Calculated properties

Ti2NbGaB4 (P3m1) by PBE → formation energy -0.86 eV per atom
GaGe4SCl (R3m) by vdW-DF3-opt2 → volume 24.1 Å³ per atom
TiCuGa2 (P4/mmm) by r2SCAN → resistivity at 300 K of a square wire 8 nm wide in r2SCAN 21.4 μΩ cm
Zn2AlSbN4 (I-4) by HSE06 → calculated least direct gap 2.39 eV
SrNi2Si2 (I4/mmm) by PBEsol → phonon-limited resistivity at 300 K 22.4 μΩ cm
La3URu3 (R3c) by r2SCAN → volume 26.2 Å³ per atom
LuOCl (lutetium oxide chloride) (R-3m) by optB86b-vdW → calculated band gap 4.45 eV
InMoS2 (P-6m2) by vdW-DF3-opt2 → formation energy -0.68 eV per atom
GeP2 (germanium diphosphide) (Pbam) by r2SCAN → formation energy -0.02 eV per atom
AuPO4 (C2/c) by HSE06 → calculated least direct gap 3.53 eV
orthorhombic lithium orthothiostannate by r2SCAN → electronic permittivity 4.17, lowest optical vibration at Γ 35 cm⁻¹, highest vibration at Γ, with the longitudinal shift 475 cm⁻¹
TaRh2B2 (P31), wavelength: 633, thickness: 10 by r2SCAN → chroma C* 2, share of sunlight that a flat surface absorbs 46 %, transmittance of daylight through a film 10 nm thick 13 %, width of the hyperbolic range of photon energy 0.00 eV, contrast of the reflectance between polarisations at 633 nm 3 points
Sn2P2Se6 (tin hexaselenohypodiphosphate) (R-3) by a fit to the RPA's screening (on r²SCAN's bands) → inverse range of the screening 1.17 Å⁻¹
HfNI (Pmmn) by r²SCAN+D4 → electron effective mass 0.45 electron masses
Rb2LiAlF6 (P63mc) by the Bethe-Salpeter equation for an X-ray absorption spectrum (on r²SCAN's bands) → cross-section at the first peak of the Li K edge by the Bethe-Salpeter equation 19.2 Mb
Sr2Pr5Pt7 (Cmcm) by r²SCAN+rVV10, from the Fermi surface → mean plasma frequency 3.68 eV